Computed values

Q: What does r2SCAN give for ZrO2 (space group Pca2_1, orthorhombic)?
A: The mean on-site interatomic force constant (IFC) for Zr is 338 N/m and the mean on-site interatomic force constant (IFC) for O is 211 N/m.